Simulation summary

Mg2Al2Te2Se3 (space group P-3m1) was studied in HSE06+D3, where its volume per atom equals 25 Å^3/atom.

MnInCl3 (space group Pm-3m) was studied in r2SCAN+U, where its net magnetization equals 0.0 μB/atom.

K$_2$CrCl$_4$ (potassium tetrachlorochromate(II)) (space group Pbam, No. 55) was studied in PBE, where its largest site-resolved magnetic moment equals 3.39 μ_B, its saturation magnetic polarisation J$_s$ equals 0.24 T and its energy advantage of parallel spin alignment over the best alternative arrangement equals 1 meV per magnetic atom.

PaAcO$_4$ (space group I4$_1$/amd, No. 141) was studied in r2SCAN, where its formation enthalpy equals -3.9 eV per atom.